[ωB97M-V//ωB97X-D3(BJ)] gas-phase ion-pair formation e⁻ + 1,3-C4F6 → CF2CFCCF2⁺ + F⁻ + e⁻, parent molecule: hexafluoro-1,3-butadiene (remark: not checked against measurements): thermochemical threshold at 0 K = 9.58 eV
[r²SCAN-D4//ωB97X-D3(BJ)] the gas-phase ion-pair formation e⁻ + MoO2(OMe) → MoO(OMe)⁺ + O⁻ + e⁻ (remark: not checked against measurements): thermochemical threshold at 0 K = 12.80 eV
[PBE0-D3(BJ)//ωB97X-D3(BJ)] appearance of F⁺ from gaseous C₂F₅COF under electron impact (co-products: CF₃CF₂CO + 2 e⁻), parent molecule: pentafluoropropionyl fluoride: thermochemical threshold at 0 K = 22.42 eV
[B2GP-PLYP-D3(BJ)//ωB97X-D3(BJ)] the gas-phase ion-pair formation e⁻ + SO2Cl2 → SOCl2⁺ + O⁻ + e⁻ (remark: not checked against measurements): thermochemical threshold at 0 K = 13.28 eV
[PBE0-D3(BJ)//ωB97X-D3(BJ)] gas-phase dissociative electron attachment e⁻ + AlMe2(NMe2) → AlMe2 + NMe2⁻ (remark: not checked against measurements): thermochemical threshold at 0 K = 3.45 eV
[PBE0-D3(BJ)//ωB97X-D3(BJ)] the gas-phase dissociative ionization e⁻ + AlH2(OiPr) → AlH(OiPr)⁺ + H + 2 e⁻ (remark: not checked against measurements): thermochemical threshold at 0 K = 10.16 eV
[ωB97M-V//ωB97X-D3(BJ)] the gas-phase dissociative electron attachment e⁻ + C5Me5 → C10H14 (SMILES C=C1C(C)=C(C)C(C)=C1C) + H⁻, parent molecule: pentamethylcyclopentadienyl radical (remark: not checked against measurements): thermochemical threshold at 0 K = 1.45 eV
[ωB97M-V//ωB97X-D3(BJ)] Mo(CF₃)F₄ + F⁻ channel of DEA to gaseous Mo(CF₃)F₅ (remark: not checked against measurements): thermochemical threshold at 0 K = -0.01 eV
[B2GP-PLYP-D3(BJ)//ωB97X-D3(BJ)] the gas-phase dissociative electron attachment e⁻ + TiCl3(NEt2) → TiCl3⁻ + NEt2 (remark: not checked against measurements): thermochemical threshold at 0 K = 1.44 eV
[CCSD(T)//ωB97X-D3(BJ)] free-electron attachment to vapor-phase C₂H₅I releasing one hydrogen atom and leaving CH₂ICH₂⁻ as a loosely bound adduct of its fragments, parent molecule: iodoethane (remark: not checked against measurements): thermochemical threshold at 0 K = 0.72 eV
[PBE0-D3(BJ)//ωB97X-D3(BJ)] gas-phase dissociative electron attachment e⁻ + Ga(allyl)Me2 → Ga(allyl)Me⁻ + CH3 (remark: not checked against measurements): thermochemical threshold at 0 K = 1.84 eV
[PBE0-D3(BJ)//ωB97X-D3(BJ)] the gas-phase ion-pair formation e⁻ + RuCpMe(CO) → RuCpMe⁻ + CO⁺ + e⁻ (remark: not checked against measurements; a ground state's spin is unsure): thermochemical threshold at 0 K = 15.70 eV